Simulation summary

r2SCAN+rVV10 gives Ca2SnI3 [P-3m1, No. 164] (remark: the crystal is unstable) a ΔE for release of solid I of 1.96 eV per I atom.